DFT results

* BaSnN2 (I-42d): r²SCAN (remark: without LO-TO splitting) top zone-centre optical mode 681 1/cm